## YMnInS3 [Pnma]
hybrid DFT (HSE06) results
theoretical minimum direct energy gap: 2.49 eV

## Cd2NiF6 [P42/mnm]
r2SCAN+U results
effective mass of conduction electrons within the a–b plane: 0.49 mₑ
me* along c: 0.46 mₑ

## BiCdF6 [P-31c]
DFT (r2SCAN) results
mean atoms-in-molecules (AIM) charge on Bi: 2.58 e
mean atoms-in-molecules (AIM) charge on Cd: 1.57 e
mean atoms-in-molecules (AIM) charge on F: -0.69 e

## Sr2CdNpO6 [P21/c]
r2SCAN+U results
shortest Np–O distance: 2.06 angstrom
shortest Cd–O distance: 2.29 angstrom
shortest Sr–O distance: 2.50 angstrom

## Sr6MnO8 [Fm-3m]
r2SCAN+U results
electric field gradient (EFG) Vzz at strontium nuclei: 11.9 ×10²¹ V/m²
asymmetry parameter of the electric field gradient at Sr: 0.58
abs(CQ) for Sr: 87.9 MHz
highest NQR transition frequency for Sr: 14.2 MHz
electric field gradient (EFG) Vzz at manganese nuclei: 0.00 ×10²¹ V/m²

## Na2GeTeS4 [I-4]
DFT (r2SCAN) results
conduction-band effective mass: 1.30 mₑ

## Ca3Cu2Al9 [Immm]
DFT (r2SCAN) results
real part of the relative permittivity at 633 nm: -4.2
absorptive part ε2 of the complex permittivity for 633 nm light: 26

## Y4CuZn3 [P4/mmm]
DFT (r2SCAN) results
interband imaginary permittivity ε″ at 0.5 eV: 38
interband imaginary permittivity ε″ at 0.75 eV: 23
interband imaginary permittivity ε″ at 1 eV: 19
interband imaginary permittivity ε″ at 1.25 eV: 17
interband imaginary permittivity ε″ at 1.5 eV: 16
interband imaginary permittivity ε″ at 2 eV: 15

## Zr2MnCoIr2Al2 [P-4m2]
DFT (r2SCAN) results
g(EF): 0.26 per eV per atom

## ordered NiI0.5Br1.5 [P-3m1]
r2SCAN+U+rVV10 results
spacing between the uppermost valence band and the next one of like spin: 0.00 eV

## IrP3O9 [Cc]
DFT (r2SCAN) results
44 component of the elastic stiffness tensor in Voigt notation: 44.9 GPa
55 component of the elastic stiffness tensor in Voigt notation: 52.5 GPa
66 component of the elastic stiffness tensor in Voigt notation: 54.6 GPa
15 component of the elastic stiffness tensor in Voigt notation: -17.0 GPa
25 component of the elastic stiffness tensor in Voigt notation: 16.1 GPa
35 component of the elastic stiffness tensor in Voigt notation: 4.2 GPa

## Th3B2C3 [P2/m]
DFT (r2SCAN) results
46 component of the elastic stiffness tensor in Voigt notation: -0.2 GPa